CuPt-ordered In0.5Ga0.5As in #160, neutral As-on-In antisite, supercell of 28 atoms by DFT (PBEsol) => calculated gap between filled and empty levels 0.000 eV
Cr2F5 in C2/c, Mo substituting for Cr (6-fold site), 1 in 8 by DFT-LDA => calculated gap between filled and empty levels 0.199 eV
WMoS2Te2 in #187 by DFT-LDA => calculated gap between filled and empty levels 0.000 eV
graphite (carbon) in #194, neutral vacancy (site 2 of 2), supercell of 36 atoms by vdW-DF-cx (remark: doubtful: the moment doesn't fit the electron count, so bands are partly filled on this k-mesh) => calculated gap between filled and empty levels 0.000 eV
Mo2S2SeTe in P3m1, Bi substituting for Se, 1 in 4 by PBE+D3(BJ) => calculated gap between filled and empty levels 0.000 eV
TiSnSSe3 in #156, neutral H interstitial defect, supercell of 24 atoms by DFT-LDA => calculated gap between filled and empty levels 0.000 eV
GaAl2PAs2 in #156, neutral Al-on-P antisite, supercell of 24 atoms by DFT (PBEsol) => calculated gap between filled and empty levels 0.000 eV
LiGaTe2 in R3m, Hg substituting for Li, 7.69% Hg by r2SCAN+rVV10 => calculated gap between filled and empty levels 0.000 eV
Ge5Si9 in #1, neutral Ge vacancy (site 1 of 5), supercell of 28 atoms by DFT (PBE) => calculated gap between filled and empty levels 0.000 eV
ordered Ge0.375Si0.625 in #156, neutral Ge vacancy (site 2 of 3), supercell of 32 atoms by DFT-LDA => calculated gap between filled and empty levels 0.000 eV
2H-CuInO2 in P63/mmc, Cd substituting for Cu, 1 in 8 by DFT (PBE) => calculated gap between filled and empty levels 0.000 eV
CdHgAsI in #160, neutral Hg vacancy, supercell of 28 atoms by DFT (PBE) (remark: doubtful: the moment doesn't fit the electron count, so bands are partly filled on this k-mesh) => calculated gap between filled and empty levels 0.000 eV
β-vanadium pentoxide, neutral vanadium vacancy (9-fold site), supercell of 28 atoms by PBE+D3(BJ) (remark: doubtful) => calculated gap between filled and empty levels 0.266 eV
Sc4In3N7 in #166, substitutional Ti impurity at the Sc site (site 2 of 2), 25% Ti substitution by DFT (r2SCAN) => calculated gap between filled and empty levels 0.000 eV
Ba2SrTi3O9 in #99, neutral Ba vacancy (site 2 of 2), supercell of 30 atoms by PBE0 => calculated gap between filled and empty levels 0.000 eV
rhombohedral aluminum carbide in #166, substitutional P impurity at the C site (5-fold site), 1 out of 12 by PBE0 => calculated gap between filled and empty levels 0.000 eV